r2SCAN run on YTeSe2O [P4/nmm, No. 129], at the lattice parameters of LaTeSe2O finished: nearest-neighbor distance averaged over all atoms = 2.544 Å, ⟨d_NN⟩ (Y site, 4-fold coordination) = 2.319 Å
r2SCAN run on CdZn3GeO6 [R3m, No. 160], at the lattice parameters of CdZn3SnO6 finished: nearest-neighbor distance averaged over all atoms = 2.006 Å, ⟨d_NN⟩ (Ge site, 7-fold coordination) = 2.100 Å